Simulation summary

| Crystal | Space group | Method | Calculated bandgap [eV] |
|---|---|---|---|
| Al2B2N3Sb | R3m | PBE+D3 | 0.00 |